Simulation summary

Y6Cd2AlIn3 (No. 107)
functional: PBEsol
formation energy from the elements: -0.48 eV/atom

NiRh2Al3 (No. 164)
functional: rSCAN
remark: doubtful: it includes the strain energy of another functional's geometry
formation energy from the elements: -0.92 eV/atom

Zr2MgAl (No. 65)
functional: MS-PBEl
formation energy from the elements: -0.19 eV/atom

HfTi5W2Zn4 (No. 139)
functional: r²SCAN+D3(BJ)
formation energy from the elements: -0.19 eV/atom